First-principles data

Crystal, Space group, System, Functional, Remark, Result
HfO₂, Pca2₁, "Ta(Hf), charge -2, spin 1/2, about C1 symmetry, nucleus: Hf with 7 O at 2.07 to 2.21 Å, 3.51 Å from the atom with the most spin", DD-PBE0 on HSE06 geometries, this charge is never the stable one; the electron may be partly the host's own, atomic spin population (Voronoi partitioning) 0.004 electrons
4H-SiC, -, "Be(Si)–Ge(Si) complex, 4H polytype, charge -1, spin 1/2, on the hexagonal site of Si and the hexagonal site of Si, about C1 symmetry, nucleus: C with 4 Si at 1.89 to 1.90 Å, 2.96 Å from the atom with the most spin", r²SCAN on HSE06 geometries, -, atomic spin population (Voronoi partitioning) 0.068 electrons
c-Si, -, "Te(Si)–V(Si) complex, charge 0, spin 1, about C3v symmetry, nucleus: Si with 4 Si at 2.36 to 2.37 Å, 3.97 Å from the atom with the most spin, mean of 6 alike", DD-PBE0 on HSE06 geometries, the ground state is unsure, atomic spin population (Voronoi partitioning) 0.033 electrons
zinc-blende GaAs, F-43m, "Cr on Ga's site, charge 0, spin 3/2, about C3v symmetry, nucleus: Ga with 4 As at 2.45 to 2.47 Å, 3.99 Å from the atom with the most spin, mean of 6 alike", HSE06 hybrid DFT, -, atomic spin population (Voronoi partitioning) -0.001 electrons; s-orbital spin population in the atom's PAW sphere 0.004 electrons; d-orbital spin population in the atom's PAW sphere -0.004 electrons
monoclinic ZrO₂, P2₁/c, "F(O)–Ti(Zr) complex, charge 0, spin 1/2, on the O site with 3 Zr at a mean 2.09 Å, about C1 symmetry, nucleus: Ti with 6 O at 2.03 to 2.27 Å and 1 F at 2.14 Å, part of the defect and with the most spin", HSE06 hybrid DFT, -, atomic spin population (Voronoi partitioning) 0.903 electrons; s-orbital spin population in the atom's PAW sphere 0.005 electrons; local p-channel spin population (PAW-sphere projection) 0.006 electrons; d-orbital spin population in the atom's PAW sphere 0.872 electrons
HfZrO4, Pc, "C on O's site next to Si on Hf's site, polar orthorhombic phase, Hf and Zr in alternate (001) planes, charge -1, spin 1/2, on the O site with 2 Hf and 2 Zr at a mean 2.19 Å, about C1 symmetry, nucleus: Hf with 6 O at 2.04 to 2.36 Å and 1 C at 2.35 Å, 2.35 Å from the atom with the most spin", PBEsol on HSE06 geometries, this charge is never the stable one, atomic spin population (Voronoi partitioning) 0.037 electrons